| Formula | Symmetry | System | Functional | Result |
|---|---|---|---|---|
| Y3PSbAs | C2/m | - | DFT-PBEsol | ΔH$_{f}$ -1.46 eV atom⁻¹ |
| Zr2AgS4 | Fd-3m | N substituting for S, 1 in 32 | r²SCAN+D3(BJ)-ATM | DOS within ~0.4 eV of E$_{F}$ 0.366 states/eV per atom |